First-principles data

When Sc₅Sn₃ (#193) is calculated with HSE06+D3, the E_f is -0.9 eV atom⁻¹.

Experimentally, LaRu2 (Fd-3m) has a = 7.703 Å (cubic Laves phase). When C15 LaRu₂ is calculated with vdW-DF-cx, the unit cell dimension a is 7.614 Å.